DFT results

HSE06 gives a neutral O monovacancy (VO) (next to 1 Cd, 1 Mg and 4 Zn) in orthorhombic MgCdZn<sub>2</sub>O<sub>4</sub> (space group Cmmm, orthorhombic) (cell size N<sub>atoms</sub> = 32) a theoretical largest spacing between adjacent energy levels near the Fermi level of 1.942 eV and a theoretical gap between the highest occupied and lowest unoccupied levels of 1.942 eV.
HSE06 gives perovskite KTaO<sub>3</sub> a theoretical largest spacing between adjacent energy levels near the Fermi level of 3.456 eV and a theoretical gap between the highest occupied and lowest unoccupied levels of 3.456 eV. Experiment gives it a band gap of 3.6 eV (n-type).
EV93 predicts that monoclinic Y<sub>2</sub>ZnO<sub>4</sub> (space group C2/m, monoclinic) has a theoretical largest spacing between adjacent energy levels near the Fermi level of 3.579 eV and a theoretical gap between the highest occupied and lowest unoccupied levels of 3.579 eV.
DD-RSH-CAM predicts that Pt replacing vanadium (Pt<sub>V</sub>) in tetragonal zircon BiVO<sub>4</sub> (space group I4<sub>1</sub>/amd, tetragonal) (1 of 6 replaced) (remark: doubtful) has a theoretical largest spacing between adjacent energy levels near the Fermi level of 1.685 eV.
HISS predicts that t-ZrO<sub>2</sub> has a theoretical largest spacing between adjacent energy levels near the Fermi level of 6.650 eV and a theoretical gap between the highest occupied and lowest unoccupied levels of 6.650 eV. As measured, ZrO2 (P42/nmc) has a band gap of 5.8 eV (tetragonal).
HSE06 predicts that a neutral Cd monovacancy (VCd) (next to 4 S) in tetragonal Cd<sub>3</sub>Zn<sub>2</sub>S<sub>3</sub>Te<sub>2</sub> (space group I-4m2, tetragonal) (cell size N<sub>atoms</sub> = 30) has a theoretical largest spacing between adjacent energy levels near the Fermi level of 1.821 eV and a theoretical gap between the highest occupied and lowest unoccupied levels of 0.000 eV.
LC-ωPBE gives Cu replacing Mg (CuMg) (next to 2 S and 2 Te) in triclinic Mg<sub>3</sub>Zn<sub>3</sub>S<sub>2</sub>Te<sub>4</sub> (space group P1, triclinic) (1 of 9 replaced) (remark: doubtful) a theoretical largest spacing between adjacent energy levels near the Fermi level of 5.023 eV and a theoretical gap between the highest occupied and lowest unoccupied levels of 5.023 eV.
HSE06 gives Br substituting for Cl in NaO2Cl (space group C2/c) (1 in 6) a theoretical largest spacing between adjacent energy levels near the Fermi level of 4.085 eV and a theoretical gap between the highest occupied and lowest unoccupied levels of 4.085 eV.
RS-DDH gives orthorhombic MgP<sub>2</sub> (space group Cmce, orthorhombic) a theoretical largest spacing between adjacent energy levels near the Fermi level of 1.264 eV and a theoretical gap between the highest occupied and lowest unoccupied levels of 1.264 eV.
r2SCAN predicts that stannite Cu2HgSiTe4 (space group I-42m) has a theoretical largest spacing between adjacent energy levels near the Fermi level of 0.298 eV and a theoretical gap between the highest occupied and lowest unoccupied levels of 0.298 eV.
N12 gives rhombohedral BiRuF<sub>6</sub> (space group R-3, rhombohedral) a theoretical largest spacing between adjacent energy levels near the Fermi level of 1.178 eV and a theoretical gap between the highest occupied and lowest unoccupied levels of 0.000 eV.
HSE06 predicts that vanadium replacing Ge in rhombohedral GeAs<sub>2</sub>Te<sub>4</sub> (space group R-3m, rhombohedral) (1 of 4 replaced) has a theoretical largest spacing between adjacent energy levels near the Fermi level of 0.551 eV, a theoretical gap between the highest occupied and lowest unoccupied levels of 0.551 eV, a total spin moment m<sub>s</sub> of the cell of 3 μB and a maximum local spin moment of 2.732 μB.
HISS gives a neutral Ge monovacancy (VGe) (site 3 of 3) in monoclinic Ti<sub>5</sub>Pt<sub>3</sub>Ni<sub>2</sub>Ge<sub>5</sub> (space group C2, monoclinic) (cell size N<sub>atoms</sub> = 30) a theoretical largest spacing between adjacent energy levels near the Fermi level of 0.675 eV, a theoretical gap between the highest occupied and lowest unoccupied levels of 0.675 eV, a total spin moment m<sub>s</sub> of the cell of 2 μB and a maximum local spin moment of 0.642 μB.
HSE06 predicts that InGa6P3As4 (space group P1) has a theoretical largest spacing between adjacent energy levels near the Fermi level of 1.599 eV and a theoretical gap between the highest occupied and lowest unoccupied levels of 1.599 eV.
PBE0 predicts that a neutral Br monovacancy (VBr) in monoclinic NbOBrI<sub>2</sub> (space group C2, monoclinic) (cell size N<sub>atoms</sub> = 30) (remark: doubtful) has a theoretical largest spacing between adjacent energy levels near the Fermi level of 1.117 eV.
WC gives rhombohedral YSc<sub>2</sub>AlO<sub>6</sub> (space group R3, rhombohedral) a theoretical largest spacing between adjacent energy levels near the Fermi level of 4.366 eV and a theoretical gap between the highest occupied and lowest unoccupied levels of 4.366 eV.